{"compound": "SnWS₅", "space_group": "C2", "system": "under +4.5% shear between [010] and [100]", "method": "WC", "remark": "doubtful: the cells may differ in a second way, such as a distortion that only some of them made, so their differences needn't come from the stated change", "harmonic average of the effective mass of holes over crystal directions [mₑ]": 0.922}
{"compound": "LaYSc₂O₆", "space_group": "P3̄m1", "method": "DFT (LDA)", "remark": "doubtful", "harmonic average of the effective mass of holes over crystal directions [mₑ]": 1.642}
{"compound": "YScGaN₃", "space_group": "P3m1", "method": "DFT-PBE", "harmonic average of the effective mass of holes over crystal directions [mₑ]": 0.628, "VRH shear modulus G [GPa]": 64.58, "isotropic Young's modulus in the Voigt–Reuss–Hill (VRH) scheme [GPa]": 172.9, "elastic modulus C11 [GPa]": 321.2, "elastic modulus C12 [GPa]": 130.1}
{"compound": "B₆N₅P", "space_group": "Cm", "method": "GFN1-xTB (tight binding)", "remark": "doubtful", "harmonic average of the effective mass of holes over crystal directions [mₑ]": 0.592}
{"compound": "Pb₂SbTaO₆", "space_group": "Pmm2", "method": "r2SCAN+rVV10", "remark": "doubtful", "harmonic average of the effective mass of holes over crystal directions [mₑ]": 1.267}
{"compound": "CdAlS₂Cl", "space_group": "P2/m", "system": "external pressure of 4.5 GPa", "method": "r2SCAN+D3(BJ)", "harmonic average of the effective mass of holes over crystal directions [mₑ]": 0.910}
{"compound": "Pb₂SnO₃", "space_group": "P2₁/m", "system": "-3.6% strain applied along the [100] axis", "method": "rev-vdW-DF2", "harmonic average of the effective mass of holes over crystal directions [mₑ]": 1.446, "strain energy Es [meV per atom]": 2.230, "uniaxial tensile stress (negative in compression) [GPa]": -0.794}
{"compound": "BaPbHf₂O₆", "space_group": "P4/mmm", "system": "under +2.25% shear between [110] and [001]", "method": "DFT (LDA)", "remark": "doubtful", "harmonic average of the effective mass of holes over crystal directions [mₑ]": 1.492}
{"compound": "Pb₃Si₃N₈", "space_group": "R3", "method": "DFT-PBE", "remark": "doubtful: the gap is so narrow that the bands may be inverted", "harmonic average of the effective mass of holes over crystal directions [mₑ]": 1.354}
{"compound": "TaVO5", "space_group": "Pm", "system": "at 3 GPa", "method": "DFT-PBE", "harmonic average of the effective mass of holes over crystal directions [mₑ]": 1.801}
{"compound": "ordered WSe₁.₅Te₀.₅", "system": "freestanding sheet, both in-plane lattice constants changed by +0.8%", "method": "DFT (LDA)", "harmonic average of the effective mass of holes over crystal directions [mₑ]": 0.391}
{"compound": "Al4HfTiO10", "space_group": "Amm2", "system": "+1.2% biaxial strain in the (001) plane", "method": "DFT-PBEsol", "harmonic average of the effective mass of holes over crystal directions [mₑ]": 1.083, "strain energy Es [meV per atom]": 3.202, "mean in-plane stress σ∥ (positive = tensile) [GPa]": 4.291}
{"compound": "PbZrO3", "space_group": "Amm2", "system": "-2.4% uniaxial strain along [100]", "method": "DFT-PBE", "harmonic average of the effective mass of holes over crystal directions [mₑ]": 0.580, "strain energy Es [meV per atom]": 4.979, "uniaxial tensile stress (negative in compression) [GPa]": -4.342}
{"compound": "LiAlO2", "space_group": "P41212", "system": "-1.6% biaxial strain in the (001) plane", "method": "DFT-r2SCAN", "harmonic average of the effective mass of holes over crystal directions [mₑ]": 2.493}
{"compound": "Cd₆S₂SeTe₃", "space_group": "Cm", "system": "+2% biaxial (001) strain at constant perpendicular cell length", "method": "DFT (LDA)", "harmonic average of the effective mass of holes over crystal directions [mₑ]": 0.137, "strain energy Es [meV per atom]": 7.372, "mean in-plane stress σ∥ (positive = tensile) [GPa]": 2.153}
{"compound": "ordered In₀.₅Ga₀.₅Se", "space_group": "P6̄m2", "system": "(0001) biaxial strain, ε = -1.6%", "method": "PBE+D3(BJ)", "harmonic average of the effective mass of holes over crystal directions [mₑ]": 0.229, "strain energy Es [meV per atom]": 4.179, "mean in-plane stress σ∥ (positive = tensile) [GPa]": -1.536}